Relaxed structures from a DFT study of these cases:
- N on O's site with added H near the interface of amorphous SiO2 on amorphous InGaZnO4
- N on O's site near the interface of amorphous SiO2 on amorphous InGaZnO4

They can include metastable forms and reference structures, such as a clean host or a free molecule. Learned potentials proposed many of the starting structures, and made any amorphous part.

A periodic cell (Ga20HIn20NO149Si35Zn20, charge +3, net moment 1 μB), relaxed in r2SCAN:
246
Lattice="11 0 0 0 11 0 0 0 26.3236" pbc="T T T"
O 6.798 4.576 0.001
Si 9.371 10.081 0.145
O 4.796 10.324 0.121
O 7.706 10.065 0.159
O 6.746 1.924 0.401
Zn 0.399 5.718 0.539
O 1.468 7.443 0.489
O 9.921 0.546 0.642
Zn 8.799 2.17 0.597
O 4.58 3.661 0.599
Ga 6.335 0.188 0.74
O 1.91 2.455 0.668
O 2.13 10.414 0.85
In 5.335 5.818 0.912
O 9.463 6.018 0.904
O 9.967 8.994 1.206
O 6.44 7.688 1.317
In 0.866 0.821 1.602
Zn 2.924 3.672 1.921
In 8.558 7.494 1.917
Ga 0.804 8.514 1.973
O 9.066 3.212 2.185
O 1.051 4.719 2.188
O 6.345 10.903 2.557
O 4.319 5.368 2.665
Zn 5.277 9.156 2.762
Ga 10.702 3.608 2.879
O 2.419 8.252 2.922
O 10.748 7.327 3.084
O 0.677 10.186 3.149
O 6.08 2.861 3.165
O 0.414 1.962 3.267
Zn 7.902 2.467 3.495
O 3.234 2.563 3.492
O 3.965 10.49 3.457
Zn 3.606 6.929 3.636
In 4.918 1.26 3.702
O 8.121 8.501 3.682
Ga 5.582 4.525 3.759
O 7.099 5.589 3.88
Zn 0.818 5.888 3.889
Zn 7.68 10.338 3.899
Ga 2.37 9.818 3.979
O 5.138 7.976 4.291
O 8.655 0.901 4.363
O 10.421 4.465 4.546
In 10.774 0.576 4.728
In 9.929 8.182 4.795
Zn 6.845 7.316 4.935
O 2.427 6.08 4.952
Ga 2.666 2.167 5.178
O 1.855 0.505 5.345
In 8.473 4.918 5.342
O 4.853 4.559 5.456
O 6.513 10.229 5.543
O 7.376 3.14 5.63
O 2.707 8.992 5.655
O 4.422 1.748 5.814
O 8.603 6.927 5.91
O 10.318 9.87 5.863
Zn 4.839 9.006 6.006
O 0.192 7.013 6.066
O 1.974 3.511 6.304
Ga 3.248 4.968 6.289
O 10.327 1.84 6.417
Zn 10.984 3.673 6.382
Ga 1.943 7.464 6.395
In 8.238 1.412 6.489
Ga 5.737 3.495 6.729
N 7.307 10.417 6.758
O 6.169 7.754 6.993
In 2.137 10.47 7.223
O 9.48 4.712 7.285
O 3.069 6.401 7.435
H 6.596 10.738 7.414
Ga 10.006 6.556 7.462
Ga 4.551 0.992 7.604
O 4.33 10.149 7.586
O 6.184 1.84 7.699
O 6.635 4.851 7.734
Zn 10.562 9.4 7.742
Ga 7.543 8.709 7.764
O 4.074 3.89 7.879
O 1.489 8.592 8.026
O 2.805 1.287 8.141
O 9.229 8.115 8.246
Ga 2.442 3.056 8.417
Zn 5.637 6.543 8.419
Zn 10.514 1.618 8.468
O 8.576 2.164 8.537
O 0.444 10.944 8.497
Ga 8.019 4.003 8.642
O 0.368 6.157 8.741
O 0.609 3.269 8.77
In 2.269 7.018 9.36
O 6.968 9.374 9.429
Ga 6.752 1.51 9.548
O 4.334 7.704 9.506
Ga 10.812 4.694 9.682
O 5.012 0.744 9.775
Zn 4.854 4.147 9.793
In 4.82 9.651 9.784
O 8.972 4.953 9.922
O 6.644 3.33 10.029
Zn 0.967 9.796 10.147
O 3.155 3.071 10.226
O 6.297 6.213 10.407
O 3.508 5.598 10.527
O 2.86 10.159 10.78
O 10.273 10.472 10.822
O 7.636 0.785 10.992
In 3.13 1.17 10.963
In 8.36 9.681 10.958
O 1.384 8.065 11.05
Ga 7.956 5.951 11.17
O 0.573 5.052 11.324
Ga 4.761 6.8 11.298
O 9.821 2.636 11.414
Zn 2.401 4.324 11.507
O 8.959 7.423 11.627
Ga 10.558 0.993 11.852
In 7.815 2.754 11.886
O 1.28 1.643 11.956
O 4.8 8.571 12.04
In 0.159 6.984 12.345
O 5.739 2.667 12.547
Zn 10.638 3.938 12.646
O 7.644 4.766 12.554
In 2.723 8.991 12.771
O 7.571 9.53 12.88
O 4.556 5.8 13.047
O 3.619 1.168 13.05
O 9.927 0.128 13.411
O 2.454 4.217 13.435
O 2.194 6.928 13.383
Si 5.095 1.535 13.57
O 10.231 5.597 13.637
Zn 8.531 7.941 13.58
Ga 5.767 9.214 13.576
O 5.942 0.19 13.729
O 10.421 8.473 13.669
Zn 7.932 0.25 13.804
O 1.376 10.252 13.751
In 6.027 4.473 13.863
Si 3.106 5.67 13.892
In 1.862 2.05 13.977
O 8.219 2.173 14.008
O 10.857 2.747 14.15
Si 10.842 9.961 14.151
O 6.646 7.758 14.41
O 4.082 9.259 14.528
O 5.125 2.695 14.729
Si 9.461 2.624 14.989
Si 9.786 5.533 15.2
O 8.685 6.734 15.432
O 9.088 4.111 15.514
O 3.467 5.658 15.464
O 6.409 5.343 15.597
Si 7.036 6.795 15.68
O 10.361 10.095 15.703
O 2.31 2.043 15.904
O 0.081 5.726 16.117
Si 4.039 9.707 16.12
O 9.701 1.609 16.21
O 5.364 10.616 16.299
O 7.884 10.812 16.448
O 2.728 10.533 16.549
Si 9.49 0.066 16.662
O 4.432 3.733 17.015
Si 3.616 5.121 17.002
Si 2.484 1.044 17.142
O 6.662 7.472 17.083
O 4.211 8.454 17.104
Si 6.505 0.197 17.27
O 6.291 1.799 17.396
O 2.115 4.942 17.597
Si 0.611 5.548 17.63
Si 5.256 7.518 17.911
Si 4.96 2.551 17.976
O 4.486 6.103 17.959
O 1.195 1.083 18.107
O 3.772 1.451 18.056
O 9.903 10.837 18.19
O 0.637 7.039 18.256
O 10.591 4.612 18.478
O 6.471 10.54 18.745
Si 10.904 0.812 19.029
O 10.03 2.15 19.297
O 5.349 3.159 19.424
O 5.716 8.096 19.358
O 2.634 8.136 19.631
Si 1.171 7.44 19.715
Si 10.311 3.664 19.764
Si 5.873 9.622 19.936
O 0.349 0.126 20.409
O 3.101 4.091 20.387
O 0.167 8.485 20.434
O 4.357 9.999 20.381
O 1.306 6.096 20.596
O 0.628 3.578 20.682
Si 4.671 3.908 20.674
O 9.088 4.24 20.701
O 5.256 5.406 20.907
Si 3.332 8.866 20.907
Si 1.757 4.631 21.079
Si 0.608 9.801 21.285
O 6.75 9.785 21.28
O 2.161 9.625 21.724
O 4.036 7.702 21.809
O 4.884 3.043 22.026
Si 5 6.444 22.119
Si 8.767 4.039 22.273
O 7.463 3.132 22.508
O 6.468 7.004 22.479
O 10.771 9.903 22.643
O 1.928 4.713 22.678
O 6.056 0.876 22.835
Si 6.727 10.405 22.797
Si 6.054 2.471 22.974
O 10.091 3.437 22.974
O 8.897 8.083 22.999
O 8.503 5.448 23.149
O 8.291 10.645 23.191
Si 7.812 6.947 23.321
O 4.368 5.585 23.379
Si 9.445 9.557 23.441
Si 2.9 5.076 23.894
O 6.024 9.43 23.863
O 5.738 2.893 24.519
Si 10.541 3.377 24.524
O 0.716 2.276 24.697
O 2.307 6.365 24.699
O 2.917 3.718 24.816
O 7.488 6.973 24.933
O 9.848 9.605 25.014
O 2.863 9.1 25.122
O 3.011 0.933 25.164
O 10.871 4.846 25.168
O 9.112 3.075 25.297
Si 2.199 2.36 25.38
In 8.651 5.205 25.549
In 6.073 8.501 25.643
Si 2.692 7.574 25.703
Si 3.182 10.491 25.945
Si 5.892 3.207 26.089
O 4.251 7.258 26.183

A periodic cell (Ga20HIn20NO149Si35Zn20, charge +2), relaxed in r2SCAN:
246
Lattice="11 0 0 0 11 0 0 0 26.3236" pbc="T T T"
O 6.766 4.545 0.042
Si 9.284 10.126 0.122
O 7.613 10.064 0.216
O 6.614 1.901 0.352
O 4.471 10.382 0.434
Zn 0.516 5.783 0.513
O 9.779 0.615 0.594
Zn 8.622 2.195 0.604
O 4.504 3.741 0.606
O 1.592 7.466 0.592
Ga 6.161 0.174 0.715
O 1.859 2.474 0.683
O 1.756 10.395 0.776
In 5.353 5.82 0.983
O 9.64 6.034 1.121
O 6.786 7.392 1.113
O 10.002 9.076 1.144
In 0.661 0.984 1.598
Ga 0.898 8.781 1.889
Zn 2.89 3.681 1.958
In 8.721 7.586 2.032
O 8.982 3.382 2.072
O 1.082 4.825 2.207
O 6.062 10.972 2.512
Zn 4.521 9.597 2.572
O 4.285 5.553 2.722
Ga 10.572 3.86 2.828
O 2.599 8.715 2.821
O 0.334 2.227 3.221
O 6.049 3.085 3.151
O 10.9 7.64 3.18
O 0.542 10.447 3.174
O 3.295 2.604 3.5
Zn 7.88 2.75 3.518
Zn 3.572 7.17 3.644
O 8.219 8.707 3.709
Ga 5.545 4.711 3.819
Zn 0.802 6.034 3.84
Zn 7.514 10.496 3.775
In 5.086 1.422 3.966
O 7.065 5.787 3.984
O 5.119 8.307 3.99
O 8.603 1.064 4.124
Ga 2.145 10.127 4.112
O 3.844 10.74 4.082
O 10.238 4.771 4.472
In 10.604 0.873 4.683
Zn 6.787 7.604 4.732
O 2.364 6.356 4.935
In 9.997 8.324 4.958
Ga 2.609 2.324 5.154
O 6.348 0.174 5.262
O 1.628 0.78 5.409
O 4.78 4.754 5.489
Zn 5.106 9.65 5.483
O 7.276 3.294 5.641
In 8.284 5.196 5.598
O 1.725 9.194 5.624
O 4.3 2.017 5.986
O 9.929 10.145 5.992
O 8.487 7.295 6.056
O 1.863 3.72 6.156
Zn 10.885 3.906 6.212
Ga 3.123 5.113 6.213
In 7.934 1.343 6.348
O 10.09 2.136 6.279
O 0.111 7.052 6.278
Ga 1.835 7.627 6.543
O 6.127 8.193 6.641
Ga 5.596 3.548 6.723
N 8.747 10.35 6.933
O 4.078 10.167 7.152
In 1.786 10.634 7.233
O 9.463 4.921 7.361
O 3.109 6.542 7.384
Ga 7.743 8.699 7.453
Ga 4.553 0.948 7.66
O 6.152 1.86 7.681
O 6.578 5.044 7.651
Ga 10.154 6.677 7.811
H 4.214 9.402 7.775
O 3.987 4.016 7.891
Zn 5.416 6.802 7.864
O 2.83 1.282 8.248
Zn 10.399 1.938 8.25
O 1.619 8.744 8.264
O 8.485 2.28 8.453
Ga 2.474 3.071 8.493
O 0.384 0.315 8.571
Ga 7.982 4.125 8.618
O 9.168 8.015 8.606
Zn 9.79 10.265 8.569
O 0.669 3.373 8.706
O 0.554 6.197 8.949
O 4.439 8.012 9.038
O 7.08 9.438 9.194
In 2.523 7.118 9.44
Ga 6.842 1.539 9.497
O 5.11 0.604 9.643
Zn 4.9 4.192 9.724
Ga 10.924 4.676 9.783
O 6.661 3.434 9.932
O 9.059 4.873 9.976
Zn 1.123 9.614 10.078
In 5.175 9.54 10.171
O 3.244 3.082 10.265
O 10.2 10.134 10.511
O 3.82 5.714 10.573
In 8.472 8.756 10.625
O 6.64 6.613 10.712
O 3.034 10.056 10.823
O 7.757 0.826 10.938
In 3.218 1.104 10.881
O 1.542 7.988 11.174
O 9.932 2.533 11.306
O 0.788 4.895 11.379
Ga 8.114 5.753 11.351
Ga 10.533 0.785 11.507
Zn 2.684 4.354 11.597
Ga 5.089 6.589 11.657
O 9.289 7.118 11.716
O 1.294 1.281 11.804
In 7.882 2.754 11.835
O 4.871 8.433 12.064
O 5.795 2.509 12.366
In 0.392 6.776 12.455
O 7.593 9.207 12.492
Zn 10.929 3.66 12.642
O 7.651 4.634 12.697
In 2.806 8.961 12.792
Zn 7.96 0.121 12.915
O 3.697 1.044 12.973
O 9.98 10.881 13.075
O 4.734 5.671 13.245
O 6.04 0.024 13.447
Si 5.21 1.448 13.483
O 2.559 4.23 13.481
O 2.368 6.912 13.457
O 10.392 5.343 13.618
Zn 8.659 7.884 13.584
Ga 5.888 9.148 13.573
O 10.565 8.315 13.671
O 8.305 1.919 13.84
O 1.401 10.212 13.844
In 1.825 1.421 13.929
Si 3.22 5.62 14.001
Si 10.82 9.859 14.049
O 10.939 2.436 14.105
In 6.07 4.054 14.077
O 6.839 7.832 14.511
O 4.18 9.205 14.517
O 5.272 2.311 14.825
Si 9.489 2.379 14.867
Si 9.845 5.298 15.141
O 9.104 3.883 15.368
O 8.773 6.533 15.357
O 10.196 10.01 15.532
O 6.417 5.318 15.573
O 3.482 5.702 15.582
Si 7.143 6.708 15.685
O 2.291 1.87 15.81
O 0.1 5.489 16.119
Si 4.156 9.649 16.115
O 9.666 1.47 16.18
O 5.427 10.626 16.283
O 2.809 10.409 16.56
Si 9.471 10.936 16.646
O 7.891 10.665 16.722
O 4.445 3.726 17.027
Si 2.564 0.953 17.082
Si 3.656 5.118 17.087
O 6.818 7.326 17.14
O 4.396 8.392 17.08
Si 6.498 0.186 17.354
O 6.367 1.797 17.484
Si 0.604 5.404 17.643
O 2.158 4.952 17.7
Si 5.396 7.446 17.931
O 3.845 1.396 17.983
Si 4.99 2.534 17.955
O 4.562 6.07 18.044
O 1.328 1.019 18.11
O 10.124 10.633 18.082
O 0.455 6.896 18.27
O 10.649 4.39 18.467
O 6.304 10.572 18.846
Si 0.035 0.643 18.961
O 10.109 1.933 19.264
O 5.276 3.144 19.436
O 5.787 8.056 19.388
O 2.47 7.96 19.637
Si 10.366 3.44 19.743
Si 0.98 7.317 19.728
Si 5.747 9.58 19.98
O 4.185 9.839 20.331
O 0.476 10.981 20.355
O 3.101 4.252 20.47
O 0.015 8.393 20.459
O 9.076 3.949 20.602
O 1.059 5.991 20.643
O 0.665 3.424 20.712
Si 4.657 3.912 20.692
Si 3.211 8.684 20.888
O 5.39 5.338 20.988
Si 1.678 4.592 21.131
Si 0.552 9.686 21.291
O 6.522 9.758 21.39
O 3.979 7.554 21.769
O 2.066 9.384 21.791
O 4.806 3.001 22.024
Si 8.722 3.963 22.173
Si 5 6.374 22.165
O 7.401 3.102 22.523
O 10.694 9.949 22.619
O 1.829 4.727 22.736
O 8.513 5.485 22.715
O 6.373 7.049 22.668
O 5.941 0.88 22.938
O 8.825 8.131 22.893
Si 6.614 10.417 22.877
Si 5.978 2.482 22.997
O 10.021 3.433 22.985
O 8.201 10.678 23.137
Si 7.877 6.871 23.201
O 4.319 5.508 23.39
Si 9.353 9.589 23.385
Si 2.857 5.031 23.923
O 5.981 9.524 24.072
O 5.639 2.961 24.518
Si 10.444 3.424 24.538
O 0.599 2.301 24.746
O 2.86 3.654 24.805
O 2.342 6.304 24.818
O 7.736 6.823 24.84
O 9.694 9.629 24.975
O 2.85 0.89 25.183
O 10.811 4.886 25.198
O 2.807 9.08 25.154
O 9.027 3.144 25.329
Si 2.094 2.347 25.391
In 6.345 8.312 25.618
Si 2.774 7.559 25.756
In 8.672 5.215 25.856
Si 2.977 10.472 25.996
Si 5.802 3.235 26.093
O 4.35 7.302 26.198

A periodic cell (Ga20HIn20NO149Si35Zn20, charge +5, net moment 1 μB), relaxed in r2SCAN:
246
Lattice="11 0 0 0 11 0 0 0 26.3236" pbc="T T T"
O 6.848 4.478 0.093
Si 9.307 9.982 0.073
Zn 8.707 1.951 0.184
O 7.637 10.002 0.206
O 6.669 1.831 0.327
Zn 0.623 5.742 0.346
O 4.444 10.311 0.331
O 9.871 0.461 0.496
Ga 6.138 0.081 0.561
O 1.898 2.417 0.632
O 1.66 7.416 0.556
O 4.598 3.659 0.658
O 1.721 10.294 0.671
In 5.435 5.801 0.964
O 6.901 7.308 1.025
O 10.003 8.909 1.078
O 9.698 5.72 1.225
In 0.725 0.94 1.537
O 9.171 2.982 1.785
Zn 2.914 3.737 1.829
Ga 0.901 8.72 1.785
In 8.777 7.429 2.018
O 1.163 4.802 2.068
O 5.95 0.012 2.378
Ga 10.482 4.029 2.493
Zn 4.331 9.686 2.463
O 4.339 5.597 2.691
O 2.534 8.709 2.837
Zn 7.833 2.562 2.973
O 10.878 7.618 3.097
O 0.399 10.463 3.08
O 3.281 0.214 3.177
O 0.41 2.324 3.258
O 3.349 2.987 3.625
O 6.15 3.036 3.594
Zn 3.636 7.229 3.566
O 8.13 8.716 3.596
In 4.824 1.433 3.663
Zn 7.281 10.425 3.662
Zn 0.774 5.999 3.754
Ga 5.485 4.74 3.885
O 7 5.817 3.934
Ga 2.022 10.234 4.036
O 10.148 4.838 4.127
O 5.049 8.49 4.13
O 8.352 1.096 4.167
In 10.412 0.837 4.515
Ga 1.839 2.555 4.543
O 2.366 6.388 4.802
Zn 6.773 7.644 4.795
In 9.912 8.439 4.792
O 5.931 0.154 5.028
O 1.515 0.886 5.346
In 8.461 5.166 5.317
O 4.746 4.869 5.549
O 2.052 9.328 5.61
O 1.587 3.915 5.787
Zn 4.898 9.569 5.773
O 10.05 10.236 5.761
O 8.521 7.208 5.871
In 7.202 1.444 6.055
O 0.114 7.297 6.143
O 10.167 2.374 6.18
Ga 2.994 5.104 6.151
Ga 1.891 7.641 6.193
O 7.349 3.618 6.343
Zn 0.021 4.073 6.85
O 6.069 8.259 6.869
N 9.227 1.855 6.957
Ga 5.46 3.942 7.015
O 5.418 2.078 7.085
O 3.913 10.399 7.156
O 9.448 5.137 7.294
O 3.002 6.679 7.307
In 1.773 10.708 7.256
Ga 9.875 7.048 7.499
Zn 9.502 10.469 7.556
O 3.626 4.121 7.69
O 7.477 10.963 7.809
Ga 4.361 0.913 7.973
Zn 5.196 6.833 7.986
Ga 7.268 8.995 8.033
O 9.118 2.501 8.132
O 6.303 5.219 8.069
O 9.08 8.612 8.202
Ga 7.907 4.182 8.32
O 10.935 0.413 8.512
O 2.627 1.379 8.518
O 1.594 9.064 8.534
Ga 2.543 3.219 8.791
O 0.702 3.653 8.823
O 0.209 6.577 8.839
In 2.263 7.173 9.347
Ga 6.965 0.962 9.363
H 10.806 10.882 9.37
Zn 10.562 2.12 9.451
O 6.925 2.845 9.516
O 5.14 0.498 9.633
O 4.397 7.611 9.556
Ga 10.705 5.09 9.707
O 8.866 4.857 9.843
O 6.897 8.989 9.83
In 4.917 9.443 10.301
O 3.48 3.118 10.43
Zn 1.211 9.584 10.366
Zn 5.409 3.694 10.513
O 3.11 5.743 10.671
O 7.891 0.434 10.827
O 6.099 5.513 10.848
O 10.513 10.376 10.803
In 3.232 1.156 11.091
In 8.568 9.376 11.105
O 3.07 10.127 11.087
Ga 7.891 5.685 11.244
O 9.888 2.339 11.257
O 1.558 7.973 11.335
O 0.421 4.962 11.387
Ga 4.644 6.516 11.371
Zn 2.316 4.296 11.612
O 8.817 7.214 11.654
In 7.852 2.283 11.849
O 1.372 1.67 11.909
Ga 10.755 0.821 12.037
O 5.75 2.304 12.051
O 4.883 8.289 12.158
O 7.908 4.317 12.545
Zn 10.284 3.89 12.588
In 0.438 6.782 12.598
In 2.833 8.869 12.992
O 7.708 9.377 13.039
O 4.617 5.533 13.139
O 3.643 1.212 13.156
Si 5.216 1.501 13.443
O 9.951 10.925 13.422
O 5.96 0.058 13.533
O 2.41 4.171 13.543
O 2.332 6.826 13.618
Zn 8.612 7.688 13.648
O 10.472 8.313 13.646
Ga 5.902 9.026 13.638
O 10.195 5.519 13.7
O 1.4 10.144 13.779
O 10.838 2.579 13.938
O 8.287 1.946 14.001
In 6.237 4.284 13.97
Si 3.222 5.523 14.045
Zn 7.893 0.033 14.123
In 1.947 2.12 14.073
Si 10.884 9.788 14.18
O 6.756 7.539 14.469
O 5.436 2.544 14.618
O 4.245 9.101 14.607
Si 9.548 2.441 14.946
Si 9.868 5.381 15.291
O 9.21 3.919 15.52
O 3.595 5.569 15.592
O 8.799 6.581 15.608
O 6.553 5.186 15.703
O 10.385 9.867 15.721
Si 7.144 6.646 15.795
O 2.172 2.008 16.03
O 9.909 1.423 16.131
O 0.241 5.578 16.084
Si 4.187 9.637 16.175
O 5.517 10.547 16.288
O 7.976 10.78 16.417
O 2.865 10.492 16.454
Si 9.605 10.92 16.667
O 4.506 3.652 17.079
Si 3.724 5.043 17.127
Si 2.563 0.944 17.16
O 6.747 7.391 17.151
O 4.332 8.435 17.223
Si 6.606 0.14 17.314
O 6.402 1.731 17.492
Si 0.707 5.479 17.634
O 2.216 4.908 17.706
O 3.875 1.348 18.039
Si 5.041 2.473 18.022
Si 5.36 7.452 18.003
O 4.594 6.039 18.064
O 1.356 0.768 18.202
O 0.639 6.974 18.248
O 9.981 10.679 18.193
O 10.653 4.525 18.399
O 6.579 10.436 18.768
Si 10.995 0.654 19.029
O 10.177 2.034 19.118
O 5.364 3.101 19.481
O 5.831 8.015 19.451
Si 10.395 3.528 19.643
O 2.632 8.038 19.629
Si 1.148 7.386 19.718
Si 5.911 9.566 19.968
O 4.364 9.925 20.296
O 3.16 4.213 20.446
O 0.174 8.463 20.429
O 0.305 0.087 20.494
O 9.079 3.975 20.489
O 0.692 3.505 20.606
O 1.221 6.059 20.634
Si 4.717 3.915 20.703
Si 3.348 8.803 20.868
O 5.408 5.37 20.977
Si 1.743 4.61 21.085
Si 0.638 9.748 21.312
O 6.679 9.758 21.376
O 2.202 9.578 21.705
O 4.059 7.657 21.794
O 4.857 3.026 22.051
Si 8.768 3.964 22.062
Si 5.023 6.415 22.151
O 7.467 3.099 22.461
O 8.56 5.476 22.617
O 1.862 4.662 22.708
O 6.4 7.038 22.723
O 10.847 9.834 22.706
O 10.107 3.446 22.828
O 8.848 8.117 22.779
O 6.048 0.885 22.915
Si 6.746 10.434 22.857
Si 6.058 2.486 22.967
Si 7.941 6.846 23.131
O 8.338 10.686 23.119
Si 9.43 9.524 23.342
O 4.327 5.531 23.36
Si 2.9 4.969 23.883
O 6.1 9.575 24.079
Si 10.494 3.43 24.38
O 5.737 2.963 24.505
O 0.626 2.307 24.677
O 2.934 3.591 24.78
O 2.364 6.191 24.849
O 7.87 6.778 24.787
O 9.673 9.439 24.945
O 2.823 0.818 25.106
O 9.043 3.136 25.115
O 10.816 4.882 25.099
O 2.825 8.99 25.058
Si 2.12 2.293 25.32
In 6.437 8.23 25.515
Si 2.836 7.492 25.704
In 8.723 5.155 25.794
Si 2.951 10.389 25.893
Si 5.874 3.191 26.079
O 4.419 7.254 26.145

A periodic cell (Ga20HIn20NO149Si35Zn20, charge +5, net moment 1 μB), relaxed in r2SCAN:
246
Lattice="11 0 0 0 11 0 0 0 26.3236" pbc="T T T"
O 6.827 4.489 0.093
Si 9.281 9.996 0.062
Zn 8.672 1.963 0.157
O 7.612 10.018 0.196
O 6.634 1.845 0.335
Zn 0.621 5.768 0.303
O 4.411 10.336 0.319
O 9.844 0.479 0.468
Ga 6.105 0.089 0.56
O 1.868 2.431 0.603
O 4.568 3.689 0.639
O 1.652 7.444 0.569
O 1.694 10.312 0.669
In 5.425 5.82 0.969
O 6.902 7.316 1.014
O 9.98 8.931 1.075
O 9.693 5.748 1.205
In 0.688 0.966 1.513
O 9.128 3.024 1.738
Zn 2.887 3.757 1.791
Ga 0.878 8.75 1.792
O 1.148 4.832 2.026
In 8.768 7.447 2.023
O 5.912 -0.001 2.374
Ga 10.445 4.076 2.431
Zn 4.297 9.709 2.487
O 4.311 5.631 2.682
Zn 7.784 2.598 2.924
O 2.5 8.75 2.867
O 10.852 7.656 3.108
O 0.345 10.509 3.077
O 3.256 0.242 3.181
O 0.378 2.38 3.2
O 3.332 3.021 3.586
O 6.104 3.065 3.556
Zn 3.619 7.256 3.56
O 8.105 8.718 3.615
In 4.803 1.454 3.664
Zn 0.757 6.014 3.707
Zn 7.263 10.439 3.653
Ga 5.433 4.756 3.886
O 6.968 5.809 3.925
Ga 1.97 10.301 4.043
O 8.299 1.127 4.095
O 10.12 4.88 4.066
O 5.029 8.487 4.173
In 10.354 0.922 4.465
Ga 1.81 2.612 4.488
O 2.332 6.415 4.776
Zn 6.754 7.621 4.815
In 9.854 8.421 4.822
O 5.902 0.161 5.017
O 1.459 0.944 5.273
In 8.44 5.104 5.281
O 4.707 4.912 5.557
O 1.852 9.396 5.626
O 9.72 10.317 5.699
O 1.584 3.94 5.77
Zn 4.948 9.569 5.819
O 8.496 7.138 5.873
In 7.175 1.415 6.074
O 10.057 2.447 6.073
Ga 1.842 7.672 6.124
Ga 2.96 5.157 6.183
O 0.064 7.348 6.158
O 7.294 3.621 6.332
H 9.995 10.55 6.609
N 9.155 1.893 6.885
Zn 0.042 3.979 6.879
O 6.167 8.321 6.91
Ga 5.431 3.971 7.011
O 5.355 2.106 7.059
O 3.874 10.402 7.147
In 1.785 10.821 7.241
O 9.449 5.058 7.263
O 2.867 6.731 7.302
Ga 9.837 6.915 7.473
O 3.607 4.181 7.718
O 7.266 0.036 7.81
Ga 4.405 0.891 7.989
Ga 7.403 9.166 7.997
O 10.944 0.386 8.052
O 9.118 2.482 8.089
O 6.325 5.195 8.104
Zn 5.445 6.905 8.121
O 9.128 8.496 8.212
Ga 7.921 4.135 8.314
O 2.686 1.387 8.591
O 1.462 9.141 8.662
Ga 2.557 3.231 8.808
O 0.698 3.565 8.817
O 0.199 6.517 8.837
Zn 10.519 9.653 8.768
Zn 10.603 1.823 9.276
In 2.244 7.195 9.344
Ga 6.962 0.946 9.393
O 4.393 7.638 9.538
O 6.942 2.825 9.553
O 5.117 0.504 9.691
Ga 10.721 4.996 9.687
O 8.868 4.864 9.825
O 6.952 8.983 9.802
In 4.984 9.426 10.335
O 3.494 3.156 10.453
Zn 5.421 3.703 10.516
Zn 1.343 9.713 10.584
O 3.102 5.783 10.696
O 10.457 10.264 10.742
O 7.84 0.395 10.887
O 6.105 5.52 10.858
In 3.285 1.165 11.054
O 9.905 2.285 11.108
Ga 7.904 5.68 11.231
In 8.499 9.351 11.223
O 3.165 10.119 11.179
O 0.431 4.937 11.378
Ga 4.645 6.496 11.412
O 1.58 7.985 11.359
Zn 2.335 4.315 11.625
O 8.778 7.213 11.7
In 7.883 2.288 11.8
Ga 10.71 0.796 11.94
O 1.379 1.526 11.863
O 5.787 2.36 12.098
O 4.925 8.251 12.185
Zn 10.256 3.882 12.539
O 7.968 4.302 12.526
In 0.462 6.762 12.587
In 2.863 8.829 13.045
O 3.656 1.259 13.125
O 4.625 5.476 13.154
O 7.717 9.349 13.17
O 9.962 10.895 13.344
Si 5.227 1.496 13.449
O 5.934 0.032 13.499
O 2.404 4.136 13.554
O 2.352 6.788 13.623
O 10.484 8.29 13.624
O 10.217 5.508 13.689
Zn 8.631 7.632 13.708
Ga 5.91 8.975 13.69
O 1.415 10.114 13.792
O 10.83 2.56 13.862
O 8.295 1.93 13.971
In 1.922 2.058 14.027
In 6.261 4.219 13.959
Si 3.229 5.477 14.061
Si 10.882 9.774 14.141
Zn 7.842 0.049 14.162
O 6.73 7.457 14.487
O 4.261 9.066 14.645
O 5.474 2.487 14.662
Si 9.565 2.422 14.901
Si 9.892 5.356 15.275
O 9.24 3.892 15.496
O 3.598 5.557 15.607
O 8.804 6.543 15.6
O 6.585 5.101 15.707
O 10.349 9.854 15.673
Si 7.144 6.573 15.806
O 2.17 1.955 15.987
O 9.941 1.406 16.082
O 0.257 5.566 16.074
Si 4.2 9.619 16.207
O 5.519 10.55 16.291
O 7.971 10.807 16.407
O 2.865 10.451 16.48
Si 9.607 10.917 16.636
Si 2.557 0.923 17.146
O 4.489 3.639 17.087
Si 3.715 5.032 17.143
O 6.763 7.311 17.171
Si 6.605 0.144 17.323
O 4.373 8.423 17.253
O 6.396 1.729 17.521
Si 0.698 5.477 17.631
O 2.205 4.904 17.72
O 3.865 1.332 18.027
Si 5.025 2.463 18.032
Si 5.382 7.417 18.026
O 4.587 6.021 18.085
O 1.35 0.773 18.192
O 0.621 6.978 18.231
O 9.985 10.676 18.161
O 10.634 4.53 18.388
O 6.589 10.414 18.762
Si 10.984 0.657 19.009
O 10.164 2.037 19.089
O 5.329 3.092 19.494
O 5.857 7.993 19.467
Si 10.371 3.529 19.628
O 2.609 8.043 19.609
Si 1.125 7.394 19.702
Si 5.913 9.552 19.966
O 4.36 9.91 20.265
O 0.153 8.472 20.413
O 0.276 0.094 20.479
O 9.046 3.966 20.462
O 3.128 4.215 20.453
O 0.661 3.514 20.602
O 1.192 6.067 20.618
Si 4.684 3.915 20.711
Si 3.329 8.808 20.846
O 5.379 5.369 20.978
Si 1.709 4.621 21.084
Si 0.618 9.756 21.297
O 6.665 9.768 21.376
O 2.186 9.595 21.676
O 4.03 7.661 21.776
Si 8.735 3.977 22.037
O 4.82 3.03 22.062
Si 4.995 6.424 22.144
O 7.434 3.116 22.444
O 8.53 5.496 22.568
O 1.823 4.694 22.706
O 6.37 7.052 22.711
O 10.831 9.835 22.694
O 10.074 3.466 22.805
O 8.821 8.13 22.766
O 6.032 0.895 22.91
Si 6.732 10.445 22.855
Si 6.034 2.495 22.965
Si 7.914 6.855 23.111
O 8.325 10.7 23.113
Si 9.412 9.532 23.333
O 4.293 5.55 23.357
Si 2.869 4.984 23.881
O 6.088 9.583 24.074
Si 10.461 3.446 24.357
O 5.722 2.972 24.503
O 0.594 2.322 24.648
O 2.909 3.595 24.756
O 7.847 6.776 24.765
O 2.342 6.195 24.872
O 9.649 9.439 24.937
O 2.782 0.823 25.083
O 9.01 3.151 25.09
O 10.786 4.896 25.078
O 2.799 9.001 25.053
Si 2.086 2.301 25.294
In 6.429 8.238 25.508
Si 2.824 7.509 25.712
In 8.7 5.165 25.792
Si 2.921 10.404 25.885
Si 5.848 3.207 26.077
O 4.409 7.272 26.143
